Calculations on a Hf atom (bonded to 4 N, and to 2 O of the surface) of intact adsorbed Hf(NMe2)4 on bare monoclinic HfO2(001) (coverage 0.95 per nm²) with PBEsol ΔSCF on r2SCAN+rVV10 geometries (remark: its lab check passed, but had no case like this; the surface is metastable, as it has a lower form; partly dissociated, with a bond stretched by over 18%; includes a rearrangement of the slab; less sure for a transition metal in a compound) yield a core-level Hf 4f7/2 binding-energy shift (relative to the substrate's own line) of -1.00 eV.